Computed values

DD-PBE0 on HSE06 geometries run on wurtzite AlN, scandium-oxygen pair (Sc_Al–O_N), charge 0, spin 1/2, about C1 symmetry, nucleus: Al with 4 N at 1.87 to 1.90 Å, 5.31 Å from the atom with the most spin (remark: the isotropic part lacks core polarization) finished: isotropic hyperfine parameter a for ²⁷Al = 28.1 MHz, ²⁷Al dipolar hyperfine coupling b (A∥ = a_iso + 2b) = 1.62 MHz